DFT results

r²SCAN+D3(BJ) gives LiBeAs (space group P63/mmc) (on the lattice of LiBeSb) a calculated direct band gap of 2.280 eV.